According to r2SCAN+rVV10, CeGdH2Br4 (P-6m2) has a nearest neighbours (Ce–H) of 2.28 Å, a nearest neighbours (Gd–H) of 2.28 Å, a nearest neighbours (Gd–Br) of 2.96 Å and a nearest neighbours (Ce–Br) of 3.02 Å.
According to r2SCAN+U+rVV10, Rb3Ag2VBr9 (P-3m1) has a nearest neighbours (V–Br) of 2.55 Å, a nearest neighbours (Ag–Br) of 2.66 Å and a nearest neighbours (Rb–Br) of 3.73 Å.